First-principles data

Q: What does r²SCAN give for a (10-12) slab of WMoC2 (space group P-6m2, No. 187)?
A: The γ_surf is 3.76 J m-2.

Task: estimate the r2SCAN+rVV10 result for the (01-18) surface of Y4N3S (space group R-3m).
Answer: γ_surf 1.19 J m-2